{"compound": "o-Hf0.5Zr0.5O2(100)/a-SiO2 heterostructure", "system": "Zr atom (bonded to 7 O at 1.99 to 2.70 Å; 6.2 Å from the defect's centre; 1.3 Å into the orthorhombic Hf0.5Zr0.5O2 from the interface) at interstitial H (charge +1; 2.1 Å into the amorphous SiO2 from the interface) in a stack", "method": "r²SCAN ΔSCF on HSE06 geometries", "remark": "atoms' shifts narrowly missed their lab check; one small model of the interface; the alloy is an ordered stand-in", "Zr 3d core-level binding energy shift, referenced to the mean line inside orthorhombic Hf0.5Zr0.5O2 without the defect [eV]": 0.42}